Calculated properties

[r²SCAN] hexagonal NbTaN2 (P-6m2, No. 187) (remark: doubtful: it includes the strain energy of another functional's geometry): configurational energy relative to the ordered Amm2 structure containing 58% unlike pairs = -1.285 meV atom⁻¹